Calculated properties

Formula & Symmetry & Theory & Calculated energy gap for one spin direction [eV] \\
\hline
CsBa(O2)2 & I41/amd & HSE & 5.60 \\
monoclinic Na$_{2}$Mn$_{2}$PaSe$_{6}$ & C2/m, monoclinic & HSE & 2.81 \\
rhombohedral Mn$_{3}$CrSe$_{6}$ & R3, rhombohedral & HSE & 2.28 \\
MgFeO3 & Pnma & HSE & 2.57 \\